[B2GP-PLYP-D3(BJ)//ωB97X-D3(BJ)] the gas-phase ion-pair formation e⁻ + SiHFBrI → SiHFI⁺ + Br⁻ + e⁻ (remark: not checked against measurements): thermochemical threshold energy at 0 K = 8.39 eV
[B2GP-PLYP-D3(BJ)//ωB97X-D3(BJ)] reaction AsOCl(g) + e⁻ → AsCl(g) + O⁻(g) (remark: not checked against measurements): thermochemical threshold energy at 0 K = 3.82 eV
[ωB97M-V//ωB97X-D3(BJ)] gas-phase ion-pair process e⁻ + TiCl(NH2)2 → TiCl(NH2)⁺ + NH2⁻ + e⁻ (remark: not checked against measurements): thermochemical threshold energy at 0 K = 10.48 eV
[r²SCAN-D4//ωB97X-D3(BJ)] gas-phase dissociative ionization e⁻ + SiH3(vinyl) → SiH3 + C2H3⁺ + 2 e⁻ (remark: not checked against measurements): thermochemical threshold energy at 0 K = 12.51 eV